Co(CO)3(NO) adsorbed on Al/Co-terminated CoAl(110) precovered with 17.6 Co per nm² (0.91 nm² cell) was studied in rev-vdW-DF2 (remark: it may split as it lands), where its Co–N bond length in the adsorbate equals 1.92 angstrom and its N–O bond length in the adsorbate equals 1.37 angstrom.